First-principles data

When a Ga_Ge center in Li2PbGeCl6 (R3) (site fraction 1/4) is calculated with r²SCAN, the substitutional energy is 0.1 eV.
When the (101) face of SrFe2P2 (I4/mmm) (7.1 Å slab) is calculated with r²SCAN (remark: doubtful), the D(E) averaged from about 0.2 eV below to about 0.2 eV above E_F is 0.452 states/eV per atom, the DOS spin polarization near E_F is 28.24 % and the largest local magnetic moment (spin contribution) is 2.368 Bohr magnetons.
We ran BEEF-vdW on a Pd_V center (7-fold site) in V5S4 (I4/m) (site fraction 1/15) (remark: doubtful: the average over energy may be far from the value at the Fermi level itself, and can even change the other way) and found that its D(E) averaged from about 0.4 eV below to about 0.4 eV above E_F is 0.637 states/eV per atom.
We ran HSE06 on a (010)-oriented film of KLi2Sb (film thickness ~14 Å, plane indexed on the ordered lattice) and found that its calculated minimum direct energy gap is 1.597 eV.
We ran r2SCAN+rVV10 on a Br_I center in a sheet of Ca2MnI6 (site fraction 1/24) (remark: doubtful: it includes the strain energy of another functional's geometry) and found that its substitutional energy is -0.6 eV.
We ran HSE06 on a Vac_Ga[0] center (site 1 of 3) in La2IrAu3Ga4 (P-4m2) (30-atom cell, μ_i = μ_i(pure element)) (remark: doubtful: it includes the strain energy of another functional's geometry) and found that its defect formation enthalpy ΔH_f is 1.5 eV.
We ran r²SCAN on a P_Zn center in zinc-blende ZnSe (site fraction 1/16) and found that its lattice parameter along the a axis is 5.696 Å, its average bond length at the dopant site (4 nearest neighbors) is 2.616 Å and its atomic volume change ΔΩ/Ω_0 is 1.619 %.
When a (100)-oriented film of Mg4Pt2Ga3 (thickness: approx. 14 Å, indexing: ordered cell, substitution: Li for outermost Mg) is calculated with r²SCAN, the work function is 3.0 eV.
We ran r2SCAN+rVV10 on CrPd5P (P4/mmm) and found that its D(E) averaged from about 0.4 eV below to about 0.4 eV above E_F is 0.620 states/eV per atom, its DOS spin polarization near E_F is 66.41 % and its largest local magnetic moment (spin contribution) is 3.578 Bohr magnetons.
When N substituting for C (site 2 of 7) in TaSi6C7 (R3m) (4.76% N) is calculated with r²SCAN, the lattice parameter along the a axis is 3.104 Å, the lattice parameter c is 54.53 Å, the average bond length at the dopant site (3 nearest neighbors) is 1.871 Å and the atomic volume change ΔΩ/Ω_0 is -0.539 %.
When the (010) surface of Sc6ZnAl5 (Cmmm) (21.2 Å film) is calculated with HSE06, the D(E) averaged from about 0.2 eV below to about 0.2 eV above E_F is 0.339 states/eV per atom.
When the (311) surface of γ′-Ni3Al (Pm-3m) (5.3 Å film) is calculated with vdW-DF2, the D(E) averaged from about 0.2 eV below to about 0.2 eV above E_F is 1.137 states/eV per atom, the DOS spin polarization near E_F is -26.74 % and the largest local magnetic moment (spin contribution) is 0.419 Bohr magnetons.
When a neutral Mg vacancy (next to 4 Se and 2 Te) in Mg2Pb2Se3Te (P1) (32-atom cell) is calculated with HSE06, the calculated largest gap near E_F is 1.578 eV and the calculated electronic gap between occupied and empty levels is 0.000 eV.
We ran r²SCAN on Ti2TaMo2 (R-3m) and found that its formation energy is -0.1 eV per atom.
We ran HSE12s+SOC on the (10-11) face of OsTlO3 (R-3) (9.0 Å slab) and found that its valence band maximum below the vacuum level is 4.6 eV.
We ran r²SCAN on a Zr_Ti center in Hf2TiGeO8 (Pmmm) (site fraction 1/4) and found that its substitutional energy is -1.0 eV.
When an In_Sb[0] center in In4PAsSb2 (P-4m2) (32-atom cell, μ_i = μ_i(pure element)) is calculated with SevenNet-l3i5 (machine-learned potential), the defect formation enthalpy ΔH_f is 1.0 eV.
When a neutral As vacancy in Cs4Au2AsBi (Amm2) (32-atom cell, from the pure elements) is calculated with r2SCAN+D3(BJ), the defect formation enthalpy ΔH_f is 2.7 eV.
When Cs4PtO4 (C2/m) is calculated with MACE-MPA-0 (machine-learned potential), the bulk modulus B_0 is 19 GPa.
When Sc2Ir6B (Fm-3m) is calculated with PBEsol, the D(E) averaged from about 0.2 eV below to about 0.2 eV above E_F is 0.445 states/eV per atom, the Hill-averaged shear modulus G_H is 146.5 GPa, the isotropic Young's modulus in the Voigt–Reuss–Hill (VRH) scheme is 372.9 GPa, the elastic stiffness c11 is 454.3 GPa, the elastic stiffness c12 is 183.5 GPa and the elastic stiffness c44 is 154.4 GPa.
We ran PBEsol on a Ti_Hf center in a sheet of hafnium disulfide (HfS2) (11.1% Ti-doped) and found that its valence band maximum below the vacuum level is 6.2 eV.
When the (100) face of MgZnS2 (Pnma) (9.4 Å slab) is calculated with HSE06, the surface energy is 0.4 J m-2.
We ran PBEsol on a Co_Pd center (4-fold site) in palladium silicide (Pd2Si) (P31m) (site fraction 1/18) and found that its substitutional energy is 0.7 eV.
When a Si_Fe[0] center in CaFeNiSi2 (I-4m2) (45-atom cell, μ_i = μ_i(pure element)) is calculated with r²SCAN, the defect formation enthalpy ΔH_f is 0.3 eV.
We ran v2-sregTM on the (110) surface of CrRh (P4/mmm) (7.4 Å film) and found that its work function is 4.6 eV.
We ran PBEsol on a neutral B interstitial in CrSn4Se8 (R-3m) (26-atom cell) and found that its max. displacement of host atoms is 0.963 Å.
We ran r²SCAN on a Vac_Mo[0] center in Nb3W3Mo2 (R-3m) (32 atoms per supercell) and found that its average outward relaxation of the first-neighbor shell around the defect is -0.028 Å and its max. displacement of host atoms is 0.077 Å.
When NbWCo10Pt2Al2 (Imm2) is calculated with PET-OMat-S (machine-learned potential), the V/N is 12 Å3/atom.
We ran HSE06 on the (110) face of TiNbCN (I41md) (7.7 Å slab) and found that its calculated band gap is 0.0 eV.
When SnAu2F8 (P-1) is calculated with SevenNet-l3i5+D3(BJ) (machine-learned potential), the lowest zone-center optical phonon frequency (negative if imaginary) is 45.90 cm^-1.
We ran r²SCAN on rock-salt gadolinium phosphide and found that its formation energy is -1.8 eV per atom.
When FeCoNiAu3 (Pm) is calculated with HSE06, the magnetization M is 1.1 μB per atom.